ordered Ba0.8Sr0.2Te (space group R-3m, No. 166) by r2SCAN+rVV10 => formation energy from the elements -2.09 eV per atom